With PBE, we obtain for Hf₂N₂S (P6₃/mmc) an energy of formation of -1.71 eV/atom.

With r²SCAN, we obtain for ReNiP (Pnma) (remark: doubtful: it includes the strain energy of another functional's geometry) an energy of formation of -0.27 eV/atom.